I-42d CdSnP2(110) on P-4m2 AlInAs2(100) [zincblende (110)]
functional: DFT-HSE06
remark: not checked against measurements
valence offset (film less substrate): -0.22 eV
conduction offset (film less substrate): -0.43 eV